{"formula": "PbWSe4", "sg": "P2/m, No. 10", "xc": "rSCAN", "N(E) within ~0.2 eV of EF [states/eV per atom]": 0.328}